Computed values

PBE predicts that ordered Cs₀.₆Rb₀.₄Au [C2/m] has a density of 4.29 g/cm³, an energy above competing phases of 54 meV/atom and a cohesive energy of 2.14 eV/atom.